{"formula": "Ca2Ag", "sg": "P-62m", "xc": "rMS-RPBEl", "density of states within about 0.4 eV of the Fermi energy [states/eV per atom]": 0.675}
{"formula": "tetragonal W5MoSi2", "sg": "P-4m2", "xc": "r2SCAN", "volumetric mass density [g/cm^3]": 15.04, "mean nearest-neighbour (NN) spacing [Å]": 2.524, "cell length a [Å]": 4.920, "c-axis lattice parameter [Å]": 4.887, "average distance between Mo and its 14 nearest neighbours [Å]": 2.853, "average distance between W and its 14 nearest neighbours [Å]": 2.852}
{"formula": "monoclinic GaAlInP2As", "sg": "C2", "xc": "PBEsol", "effective mass of electrons [m0]": 0.10}
{"formula": "orthorhombic NiSrGe2", "sg": "Cmmm", "xc": "PBEsol", "density of states within about 0.2 eV of the Fermi energy [states/eV per atom]": 0.509}
{"formula": "rhombohedral Al3Co2", "sg": "R-3m", "xc": "PBEsol+DMFT", "theoretical band gap [eV]": 0.00}
{"formula": "rock-salt ZnO", "sg": "Fm-3m", "case": "yttrium at the zinc position (YZn), 12.5% Y substitution", "xc": "r2SCAN", "cell length a [Å]": 4.398, "⟨d⟩ from the doped site to its 6 NNs [Å]": 2.250, "relative variation of the volume per atom [%]": 9.487}
{"formula": "(001) tetragonal Ti6CN2 surface", "sg": "P42/mnm", "case": "9.1 Å thick", "xc": "PBEsol", "density of states within about 0.2 eV of the Fermi energy [states/eV per atom]": 0.883}
{"formula": "Y4SiAsS2", "sg": "P2/m", "case": "In substituting for Si, 1 in 4", "xc": "PBEsol", "substitution energy E_sub [eV]": 1.55}